Calculated properties

At the MGGAC level, HfNbC2 (R-3m) (+3% biaxial strain in the (11-20) plane, other dimensions held) (remark: doubtful: the average over energy may be far from the value at the Fermi level itself, and can even change the other way) shows an average DOS within approximately ±0.2 eV of the Fermi level of 0.324 states/eV per atom.

At the DFT (r2SCAN) level, La₂LuAlO₆ (P2₁/c) shows a harmonic mean of the directional hole effective masses of 1.465 m_e.

At the MACE-MPA-0 (machine-learned potential) level, ScGaCO (P6₃mc) shows a mean atomic volume of 12.0 Å^3/atom.

According to DFT (PBEsol), NaMg2InSeS3 (Cm) has a bulk modulus B of 44 GPa.

At the TM level, ordered Ni₂Sn₀.₅Si₀.₅O₄ (F-43m) (at 8 GPa) shows a maximum site-projected spin moment of 1.617 μB.

At the PET-MAD-S 1.6 (machine-learned potential) level, PtPd2Cu (P4/mmm) shows a GH of 61.60 GPa, a VRH Young's modulus of 166.7 GPa, a C11 of 240.0 GPa, a C12 of 159.4 GPa, a C13 of 165.6 GPa and a C33 of 240.8 GPa.

According to DFT (LDA), SrCd₂Sn₂ (I4/mmm) has a formation enthalpy of -0.36 eV/atom.

At the DFT (PBEsol) level, Ca2NBr (R-3m) shows a bulk modulus B of 61 GPa.

According to DFT (r2SCAN), Na₂LiAg₃C₆ (R32) (+0.75% uniaxial strain along [11-20]) (remark: without LO-TO splitting) has a highest optical phonon frequency at Γ of 2011 cm-1.

At the DFT (r2SCAN) level, wurtzite ZnO (P63mc) (-1% uniaxial strain along [11-20]) shows a computed band gap of 1.22 eV. Experimentally, unstrained ZnO (wurtzite, P63mc) has a band gap of 3.2 eV.

At the DFT (r2SCAN) level, CoSi₂ (I4/mcm) shows a formation enthalpy of -0.22 eV/atom. Experiment gives CoSi2 (Fm-3m) a formation enthalpy of -24.6 kcal/mol (298 K).

According to DFT (r2SCAN), LaIrAl (P-62m) has a resistivity ρ at 300 K of 131.1 μΩ cm.